Q: What does GGA-PBEsol give for the (101) surface of CsCo2S2 (space group I4/mmm) (7.1 Å film)?
A: The net spin moment is 0.0 μ_B/atom.

Q: What does HISS give for the (110) surface of Mg3Gd2Ni2 (space group Cmmm) (11.4 Å film)?
A: The net spin moment is 2.2 μ_B/atom.

Q: What does r2SCAN+rVV10 give for NbW3Co8 (space group P-4m2, No. 115)?
A: The net spin moment is 1.3 μ_B/atom.

Task: estimate the HSE result for Co2PdNi2 (space group I4/mmm).
Answer: net spin moment 1.2 μ_B/atom

Q: What does HSE12s give for the (110) CoAu5 surface (space group P4/mmm, No. 123) (8.1 Å film) (remark: doubtful: the cells may be in different spin or electronic states, so their differences needn't come from the stated change)?
A: The net spin moment is 0.4 μ_B/atom.

Task: estimate the GGA-PBEsol result for the (100) NiSeO3 surface (space group Pnma, No. 62) (11.7 Å film) (remark: not the ground state).
Answer: net spin moment 0.4 μ_B/atom

Q: What does GGA-PBEsol give for the (001) Fe3Ni2 surface (space group Pmna, No. 53) (11.3 Å film)?
A: The net spin moment is 1.8 μ_B/atom.

Task: estimate the r2SCAN+rVV10 result for Ag2ZnCoTeO6 (space group C2, No. 5).
Answer: net spin moment 0.3 μ_B/atom